First-principles data

Task: estimate the r2SCAN meta-GGA result for a defect pair of Si-site Mg and a Li interstitial (Mg_Si–Liᵢ) in low quartz (silicon dioxide) (charge -1, atom: Li with 4 O at 1.86 to 2.06 Å, part of the defect).
Answer: ground-state Bader charge of Li 0.86 e

Q: What does r2SCAN meta-GGA give for an extra Li atom in amorphous NbN (relaxed from the largest voids, mean over sites) (remark: a learned potential made the glass)?
A: The QB(Li), relaxed site is 0.86 e, the Bader atomic volume of Li in the relaxed resting position is 2.8 Å³, the atomic magnetic moment of Li at a local energy minimum is 0 μB and the nearest-neighbor distance of Li in the relaxed structure is 1.97 Å.

Task: estimate the r2SCAN meta-GGA result for lithium interstitial in amorphous W₃₆Si₁₄N₅₀ (largest-void insertion with ionic relaxation, mean of the per-site values) (remark: a learned potential made the glass).
Answer: QB(Li), relaxed site 0.90 e, Bader atomic volume of Li in the relaxed resting position 3.5 Å³, atomic magnetic moment of Li at a local energy minimum 0 μB and nearest-neighbor distance of Li in the relaxed structure 2.06 Å

Task: estimate the r2SCAN meta-GGA result for Li on Al's site next to S on N's site in wurtzite AlN (P63mc) (charge -1, atom: Li with 3 N at 1.96 to 1.98 Å and 1 S at 2.18 Å, part of the defect).
Answer: ground-state Bader charge of Li 0.81 e